Calculations on LaRuPbSi (space group P21/m) (+1% axial strain in the [010] direction) with mTASK yield a density of electronic states g(E) within roughly 0.2 eV on either side of the Fermi level of 0.329 states/eV per atom.
With SevenNet-l3i5 (machine-learned potential), we obtain for vacancy-ordered double perovskite Rb2SeBr6 (+2.4% axial strain in the [111] direction) an energy relative to the unstrained structure of 0.797 meV atom⁻¹ and a uniaxial stress (+ tensile, − compressive) of 0.289 GPa.
Calculations on Sc2Cu6Ge (space group C2/m) (at p = 6 GPa) with GGA-PBEsol yield a density of electronic states g(E) within roughly 0.2 eV on either side of the Fermi level of 0.519 states/eV per atom.
With AM05, we obtain for TaPt6Sn (space group P4/mmm) a density of electronic states g(E) within roughly 0.2 eV on either side of the Fermi level of 0.526 states/eV per atom.